As DB (backed by 2 Ga) near the Al2O3/GaAs(001) interface (As-terminated GaAs), 0.7 Å into the GaAs from interface 1, the upper As-terminated (001) face of GaAs against Al2O3, total charge 0, reaction: among the atoms of As• + HCl, a step that breaks Cl-H and forms As-H and Al-Cl by HSE06 (remark: one path at one site in one model; a more direct path may be much lower; not checked against measurements) => energy of the transition state relative to the neutral dangling bond alone and HCl in the gas 0.98 eV